DFT results

At the r2SCAN+rVV10 level, substitutional F at the S site in a freestanding 2H-MoS2 monolayer under a tensile biaxial strain of 2% (remark: a lower bound, as the guest's own compounds aren't counted; not checked against measurements) shows a neutral dopant formation energy in Mo-rich conditions with F2(g) as the F reference of -1.96 eV and a neutral dopant formation energy in S-rich conditions with F2(g) as the F reference of -0.59 eV.